r2SCAN ΔSCF on r2SCAN+rVV10 geometries run on amorphous HfO₂ surface at a coverage of 6.7 F atoms per nm², surface Hf atom (bonded to 7 O, and to F of the adsorbate; 3.7 Å below the adsorbate-free surface's top heavy atom) beside intact adsorbed ClF3, 0.84 nm⁻² coverage (remark: its lab check passed, but had no case like this; one small patch, and a learned potential made the glass; the surface is metastable, as it has a lower form; partly dissociated, with a bond stretched by over 18%; at best metastable, as a reacted form is lower; less sure for a transition metal in a compound) finished: core-level Hf 4f7/2 binding-energy shift (relative to the substrate's own line) = 0.62 eV, initial-state part of the Hf 4f7/2 shift (relative to the substrate's own line) = 0.62 eV, final-state (screening) part of the Hf 4f7/2 shift (relative to the substrate's own line) = 0.00 eV